DFT results

At the an index that was given by hand level, Ni<sub>2</sub>ZnSi<sub>2</sub> [#164] (gap: HSE06) (remark: with an index that was given by hand) shows a two-pitch best-focus delta of the mask of 10.6 nm, a film thickness required to reach an optical density of 3 at 193 nm of 36 nm, a contrast for dense lines and spaces on the mask of 97.7 %, a n (film, λ = 193 nm) of 4.50 and an extinction coefficient k of the film at 193 nm of 2.61. At the Meep, on r2SCAN with the gap of HSE06 level, MnCs$_3$H$_5$ [I4/mcm] (gap: HSE06) shows a two-pitch best-focus delta of the mask of 14.6 nm and a contrast for dense lines and spaces on the mask of 99.9 %. According to Meep, on PBEsol, Co2Ni3 [I4/mmm] (gap: HSE06) has a two-pitch best-focus delta of the mask of 10.2 nm and a contrast for dense lines and spaces on the mask of 93.3 %. According to an index that was given by hand, Ba<sub>2</sub>NiZn [#160] (gap: HSE06) (remark: with an index that was given by hand) has a two-pitch best-focus delta of the mask of 20.3 nm, a film thickness required to reach an optical density of 3 at 193 nm of 149 nm, a contrast for dense lines and spaces on the mask of 97.3 %, a n (film, λ = 193 nm) of 0.80 and an extinction coefficient k of the film at 193 nm of 0.74. At the an index that was given by hand level, ordered Sn<sub>0.25</sub>Ge<sub>0.75</sub> [#115] (gap: HSE06) (remark: with an index that was given by hand) shows a two-pitch best-focus delta of the mask of 10.8 nm, a film thickness required to reach an optical density of 3 at 193 nm of 46 nm, a contrast for dense lines and spaces on the mask of 92.1 %, a n (film, λ = 193 nm) of 1.30 and an extinction coefficient k of the film at 193 nm of 2.37. At the an index that was given by hand level, MoFe2B4 [Immm] (gap: HSE06) (remark: with an index that was given by hand) shows a two-pitch best-focus delta of the mask of 5.9 nm, a film thickness required to reach an optical density of 3 at 193 nm of 43 nm, a contrast for dense lines and spaces on the mask of 93.9 %, a n (film, λ = 193 nm) of 2.00 and an extinction coefficient k of the film at 193 nm of 2.45. At the an index that was given by hand level, La<sub>2</sub>C [#166] (gap: HSE06) (remark: with an index that was given by hand) shows a two-pitch best-focus delta of the mask of 8.0 nm, a film thickness required to reach an optical density of 3 at 193 nm of 97 nm, a contrast for dense lines and spaces on the mask of 97.6 %, a n (film, λ = 193 nm) of 1.33 and an extinction coefficient k of the film at 193 nm of 1.13. At the Meep, on r2SCAN level, AuCu3-type NpPd<sub>3</sub> (gap: HSE06) shows a two-pitch best-focus delta of the mask of 12.7 nm and a contrast for dense lines and spaces on the mask of 91.6 %. At the Meep, on r2SCAN level, Nd2Rh3Pb5 [Cmc21] (gap: HSE06) shows a two-pitch best-focus delta of the mask of 12.3 nm and a contrast for dense lines and spaces on the mask of 92.3 %. At the an index that was given by hand level, BaPd<sub>2</sub>As<sub>2</sub> [#139] (gap: HSE06) (remark: with an index that was given by hand) shows a two-pitch best-focus delta of the mask of 10.5 nm, a film thickness required to reach an optical density of 3 at 193 nm of 65 nm, a contrast for dense lines and spaces on the mask of 94.8 %, a n (film, λ = 193 nm) of 1.26 and an extinction coefficient k of the film at 193 nm of 1.70. At the Meep, on r2SCAN+rVV10 level, MgRhP [P21/c] (gap: HSE06) shows a two-pitch best-focus delta of the mask of 6.2 nm and a contrast for dense lines and spaces on the mask of 96.7 %. At the Meep, on r2SCAN level, Fe<sub>6</sub>CoAl [#166] (gap: HSE06) shows a two-pitch best-focus delta of the mask of 8.1 nm and a contrast for dense lines and spaces on the mask of 96.3 %. According to an index that was given by hand, HfZrCO [#160] (gap: HSE06) (remark: with an index that was given by hand) has a two-pitch best-focus delta of the mask of 5.9 nm, a film thickness required to reach an optical density of 3 at 193 nm of 77 nm, a contrast for dense lines and spaces on the mask of 99.0 %, a n (film, λ = 193 nm) of 1.90 and an extinction coefficient k of the film at 193 nm of 1.38. At the Meep, on r2SCAN level, CuHg3Se4 [I-42m] (gap: HSE06) shows a two-pitch best-focus delta of the mask of 6.6 nm and a contrast for dense lines and spaces on the mask of 99.5 %. According to Meep, on r2SCAN, Ti<sub>2</sub>FeSi<sub>2</sub> [#12] (gap: HSE06) has a two-pitch best-focus delta of the mask of 5.6 nm and a contrast for dense lines and spaces on the mask of 95.9 %. According to an index that was given by hand, Ta<sub>8</sub>Fe [#139] (gap: HSE06) (remark: with an index that was given by hand) has a two-pitch best-focus delta of the mask of 7.7 nm, a film thickness required to reach an optical density of 3 at 193 nm of 47 nm, a contrast for dense lines and spaces on the mask of 93.2 %, a n (film, λ = 193 nm) of 1.65 and an extinction coefficient k of the film at 193 nm of 2.30.